boron disulfide (BS2) (No. 14), self-localized hole / r2SCAN+rVV10 (remark: no self-trapped carrier was found) / energy gain upon self-trapping 0.00 eV
L12 Ni3Ge, dilute B_Ge center / r²SCAN (remark: with a chemical potential of -0.98 eV for the replaced atom) / impurity solution energy relative to its pure element 0.88 eV